Calculated properties

dimerized Si(100)-(2×1) surface saturated with one H atom per dimer atom, ethanol adsorbed, 1.18 nm² cell, gas at 10 Pa | transition-state theory on rev-vdW-DF2//r2SCAN+rVV10 (remark: not checked against measurements) | log₁₀ of the equilibrium fractional surface coverage of the undissociated molecule at 250 °C, reactions excluded: -9.0
TiSi2 in Cmcm, No. 63, Pt_Si, the 4c Si site whose nearest neighbor is Si at 2.38 Å | RPBE (remark: not checked against measurements) | defect formation energy relative to the lowest-energy Pt site at the Ti-rich limit where a native defect becomes spontaneous: 0.64 eV | defect formation energy relative to the lowest-energy Pt site at the Si-rich limit where a native defect becomes spontaneous: 0.64 eV | formation energy relative to the most stable Pt site, at the midpoint of the chemical potential range: 0.64 eV
methyl-terminated amorphous SiO2 with residual OH (2.8 Si-CH3 and 1.4 OH per nm²), a model of SiOCH, NH3 adsorbed on a full inhibitor layer of bis(dimethylamino)dimethylsilane (bound by SiMe2(NMe2)2 + H* → SiC4H12N* + C2H7N; 0.7 per nm²), 1.45 nm² cell | transition-state theory on rev-vdW-DF2//r2SCAN+rVV10 (remark: r2SCAN+rVV10 missed its lab check on layers' densities and losses; one patch of a glass that a learned potential made; the slab may have a lower form) | activation energy for molecular desorption from the Arrhenius equation at 250 °C: 0.22 eV | log10 of the first-order rate constant for molecular desorption in s⁻¹ at 150 °C: 11.4 | log10 of the first-order rate constant for molecular desorption in s⁻¹ at 250 °C: 11.9 | log10 of the first-order rate constant for molecular desorption in s⁻¹ at 350 °C: 12.2 | log10 of the first-order rate constant for molecular desorption in s⁻¹ at 450 °C: 12.5
Na and In co-doped wurtzite ZnO (8.33% and 8.33% of cation sites, respectively), stress-free, one quasi-random Zn40Na4In4O48 cell, single domain | r2SCAN (remark: not checked against measurements) | piezoelectric coefficient e33: 1.36 C/m2 | piezoelectric coefficient e31: -0.62 C/m2 | piezoelectric coefficient e15: -0.49 C/m2 | e31,f piezoelectric coefficient of a substrate-clamped film: -1.41 C/m2
amorphous InGaZnO4 cooled from the melt at 270 K/ps, O atom (bonded to 1 In, 2 Ga and 1 Zn; 2.65 Å from the defect) at an O vacancy (charge 0; the missing O was bonded to 2 In and 2 Zn; nearest metals Zn at 1.5 Å, Zn at 1.9 Å, In at 1.9 Å, In at 2.4 Å and Ga at 3.5 Å) | LAK on r2SCAN geometries (remark: such values missed their lab check; a learned potential made the glass) | NQCC C_Q for ¹⁷O: 2.21 MHz
a-TiO2 with a surface OH coverage of 4.1 per nm², reaction O-[C4H12NSi]* + TiCl4 → O-TiCl3* + [C4H12NSi]Cl* at a full inhibitor layer of bis(dimethylamino)dimethylsilane (bound by SiMe2(NMe2)2 + H* → SiC4H12N* + C2H7N; 2.0 per nm²), 1.46 nm² cell, gas at 10 Pa | transition-state theory on optB88-vdW//r2SCAN+rVV10 (remark: not checked against measurements; one patch of a glass that a learned potential made; with estimated vibrations) | log10(k/s⁻¹) from the adsorbed state at 250 °C: 2.5
the gas-phase dissociative ionization e⁻ + TaFCl3 → TaCl3 + F⁺ + 2 e⁻ | B2GP-PLYP-D3(BJ)//ωB97X-D3(BJ) (remark: not checked against measurements; a ground state's spin is unsure) | minimum energy thermochemically required for the reaction at 0 K: 23.23 eV
ZrO2 in the polar orthorhombic Pca2_1 structure with La replacing 3.12% and Y replacing 3.12% of the cations, charge-balanced by vacancies on 1.56% of the O sites, stress-free, one quasi-random Zr30LaYO63 cell | HSE06 on r2SCAN+rVV10 geometries (remark: not checked against measurements) | theoretical band-gap energy (counting any defect levels): 4.86 eV